Formula	Symmetry	Case	Method	ΔE (vs. P3m1 phase) [meV per atom]
6H-SiC	P6$_{3}$mc	input structure: variant 2 in space group P63mc	DFT (PBEsol)	-0.37